r2SCAN with semicore states gives the 12 Ga atoms in a-In–Ga–Zn–O with cation ratio In:Ga:Zn = 2:1:3 (defect-free, quenched sample 4) (remark: such values missed their lab check; a learned potential made the glass) a mean size of the quadrupole coupling C_Q of ⁷¹Ga (over all) of 16.3 MHz and a mean size of the quadrupole coupling C_Q of ⁷¹Ga (over the 10 bonded to 4 O) of 15.9 MHz.